| compound | symmetry | case | method | remark | result |
|---|---|---|---|---|---|
| Ca3SnH2 | Cmcm, No. 63 | at 600 K | DFT-r2SCAN | - | lattice thermal conductivity along the a axis 1.1 W/(m·K); κL,b 0.91 W/(m·K); κL,c 1.8 W/(m·K) |
| Cu2Cr3HfS8 | Pmna, No. 53 | at 300 K | DFT-r2SCAN | metallic, and in good metals electrons carry most of the heat; the lattice part leaves out scattering by electrons, so may be too high | phonon thermal conductivity 7.8 W/(m·K); κL (isotopically pure) 7.8 W/(m·K); lattice thermal conductivity at a grain size of 100 nm 2.9 W/(m·K); phonon thermal diffusivity 3.8 mm²/s; isochoric heat capacity per unit volume 2.07 MJ/(m³ K); anharmonic phonon linewidth as a percentage of phonon frequency (weighted by heat capacity) 1.3 |
| La2AlCrO6 | C2/m, No. 12 | at 600 K | r2SCAN+U | - | phonon thermal conductivity 3.0 W/(m·K); κL (isotopically pure) 3.0 W/(m·K); lattice thermal conductivity at a grain size of 100 nm 2.7 W/(m·K); phonon thermal diffusivity 0.88 mm²/s; isochoric heat capacity per unit volume 3.39 MJ/(m³ K); anharmonic phonon linewidth as a percentage of phonon frequency (weighted by heat capacity) 6.0 |
| Sr6Fe(CN2)2N3 | P2_12_12, No. 18 | at 300 K | DFT-r2SCAN | - | lattice thermal conductivity along the a axis 1.6 W/(m·K); κL,b 1.0 W/(m·K); κL,c 2.2 W/(m·K) |
| Rb2SnAs2 | Ibam | at 300 K | r2SCAN+rVV10 | - | lattice thermal conductivity along the a axis 0.68 W/(m·K); κL,b 0.58 W/(m·K); κL,c 1.4 W/(m·K) |
| α-MnF4 | - | at 300 K | r2SCAN+U | - | phonon thermal conductivity 2.4 W/(m·K); κL (isotopically pure) 2.4 W/(m·K); lattice thermal conductivity at a grain size of 100 nm 1.9 W/(m·K); phonon thermal diffusivity 0.91 mm²/s; isochoric heat capacity per unit volume 2.67 MJ/(m³ K); anharmonic phonon linewidth as a percentage of phonon frequency (weighted by heat capacity) 2.2 |
| Mg2Pd3O8 | C2/m, No. 12 | at 600 K | DFT-r2SCAN | - | phonon thermal conductivity 13 W/(m·K); κL (isotopically pure) 13 W/(m·K); lattice thermal conductivity at a grain size of 100 nm 8.3 W/(m·K); phonon thermal diffusivity 3.9 mm²/s; isochoric heat capacity per unit volume 3.35 MJ/(m³ K); anharmonic phonon linewidth as a percentage of phonon frequency (weighted by heat capacity) 1.9 |
| Gd2TiO5 | P2_1/c, No. 14 | at 300 K | DFT-r2SCAN | - | phonon thermal conductivity 2.9 W/(m·K); κL (isotopically pure) 2.9 W/(m·K); lattice thermal conductivity at a grain size of 100 nm 2.1 W/(m·K); phonon thermal diffusivity 1.3 mm²/s; isochoric heat capacity per unit volume 2.27 MJ/(m³ K); anharmonic phonon linewidth as a percentage of phonon frequency (weighted by heat capacity) 2.7 |
| FeCrV4O12 | C2, No. 5 | at 300 K | r2SCAN+U | - | phonon thermal conductivity 3.8 W/(m·K); κL (isotopically pure) 3.8 W/(m·K); lattice thermal conductivity at a grain size of 100 nm 2.7 W/(m·K); phonon thermal diffusivity 1.6 mm²/s; isochoric heat capacity per unit volume 2.30 MJ/(m³ K); anharmonic phonon linewidth as a percentage of phonon frequency (weighted by heat capacity) 2.6 |
| Mg6CdZnO8 | P4/mmm, No. 123 | at 600 K | DFT-r2SCAN | - | phonon thermal conductivity 4.8 W/(m·K); κL (isotopically pure) 4.8 W/(m·K); lattice thermal conductivity at a grain size of 100 nm 3.5 W/(m·K); phonon thermal diffusivity 1.2 mm²/s; isochoric heat capacity per unit volume 3.89 MJ/(m³ K); anharmonic phonon linewidth as a percentage of phonon frequency (weighted by heat capacity) 6.9 |
| MnFeSe2 | P-4m2, No. 115 | at 300 K | r2SCAN+rVV10 | - | lattice thermal conductivity along the a axis 11 W/(m·K); κL,b 11 W/(m·K); κL,c 2.0 W/(m·K) |
| CuMgO2 | I4_1/amd, No. 141 | at 300 K | DFT-r2SCAN | - | lattice thermal conductivity along the a axis 22 W/(m·K); κL,b 22 W/(m·K); κL,c 8.3 W/(m·K) |
| Ba6TeS4 | Cmcm | at 300 K | r2SCAN+rVV10 | metallic, and in good metals electrons carry most of the heat; the lattice part leaves out scattering by electrons, so may be too high | lattice thermal conductivity along the a axis 3.3 W/(m·K); κL,b 1.5 W/(m·K); κL,c 1.2 W/(m·K) |
| InSbSe | Cm, No. 8 | at 300 K | r2SCAN+rVV10 | - | lattice thermal conductivity along the a axis 0.98 W/(m·K); κL,b 6.9 W/(m·K); κL,c 2.0 W/(m·K) |
| ZnScRhO4 | Imma, No. 74 | at 300 K | DFT-r2SCAN | - | phonon thermal conductivity 25 W/(m·K); κL (isotopically pure) 25 W/(m·K); lattice thermal conductivity at a grain size of 100 nm 11 W/(m·K); phonon thermal diffusivity 8.9 mm²/s; isochoric heat capacity per unit volume 2.77 MJ/(m³ K); anharmonic phonon linewidth as a percentage of phonon frequency (weighted by heat capacity) 0.92 |
| MgSb2Te4 | R-3m, No. 166 | at 300 K | r2SCAN+rVV10 | - | phonon thermal conductivity 1.6 W/(m·K); κL (isotopically pure) 1.6 W/(m·K); lattice thermal conductivity at a grain size of 100 nm 1.2 W/(m·K); phonon thermal diffusivity 1.2 mm²/s; isochoric heat capacity per unit volume 1.30 MJ/(m³ K); anharmonic phonon linewidth as a percentage of phonon frequency (weighted by heat capacity) 3.8 |
| Sr2LaTaN4 | Pmn2_1, No. 31 | at 600 K | DFT-r2SCAN | - | phonon thermal conductivity 3.6 W/(m·K); κL (isotopically pure) 3.6 W/(m·K); lattice thermal conductivity at a grain size of 100 nm 2.8 W/(m·K); phonon thermal diffusivity 1.8 mm²/s; isochoric heat capacity per unit volume 2.00 MJ/(m³ K); anharmonic phonon linewidth as a percentage of phonon frequency (weighted by heat capacity) 3.7 |
| Ba3Al2S6 | C2/c, No. 15 | at 300 K | r2SCAN+rVV10 | - | lattice thermal conductivity along the a axis 1.3 W/(m·K); κL,b 0.73 W/(m·K); κL,c 1.1 W/(m·K) |
| SrPdF4 | I4/mcm, No. 140 | at 600 K | DFT-r2SCAN | - | phonon thermal conductivity 2.6 W/(m·K); κL (isotopically pure) 2.6 W/(m·K); lattice thermal conductivity at a grain size of 100 nm 2.1 W/(m·K); phonon thermal diffusivity 0.98 mm²/s; isochoric heat capacity per unit volume 2.64 MJ/(m³ K); anharmonic phonon linewidth as a percentage of phonon frequency (weighted by heat capacity) 6.8 |
| Ca2NiN2 | I4/mmm, No. 139 | at 300 K | DFT-r2SCAN | - | lattice thermal conductivity along the a axis 12 W/(m·K); κL,b 12 W/(m·K); κL,c 18 W/(m·K) |
| Li3BP2O8 | P-1, No. 2 | at 300 K | DFT-r2SCAN | - | lattice thermal conductivity along the a axis 3.2 W/(m·K); κL,b 3.1 W/(m·K); κL,c 3.0 W/(m·K) |
| K2SrCeSe4 | P2/m | at 300 K | r2SCAN+rVV10 | - | lattice thermal conductivity along the a axis 3.4 W/(m·K); κL,b 4.4 W/(m·K); κL,c 2.0 W/(m·K) |
| MnSc2CrO6 | P2_1/c, No. 14 | at 600 K | r2SCAN+U | - | lattice thermal conductivity along the a axis 4.2 W/(m·K); κL,b 5.1 W/(m·K); κL,c 3.1 W/(m·K) |
| PbFCl-type NdSeF | - | at 300 K | DFT-r2SCAN | - | phonon thermal conductivity 4.5 W/(m·K); κL (isotopically pure) 4.5 W/(m·K); lattice thermal conductivity at a grain size of 100 nm 3.4 W/(m·K); phonon thermal diffusivity 2.2 mm²/s; isochoric heat capacity per unit volume 1.99 MJ/(m³ K); anharmonic phonon linewidth as a percentage of phonon frequency (weighted by heat capacity) 2.3 |